the gas-phase dissociative ionization e⁻ + GeClBr2 → GeBr2⁺ + Cl + 2 e⁻
functional: ωB97M-V//ωB97X-D3(BJ)
remark: not checked against measurements
thermochemical threshold energy at 0 K: 11.64 eV

dissociation of adsorbed RuF5 into RuF4* and F* on Al-terminated RuAl(100)
functional: RPBE//rev-vdW-DF2
remark: this method puts whole depositions too far uphill
reaction energy (each species adsorbed separately): -1.83 eV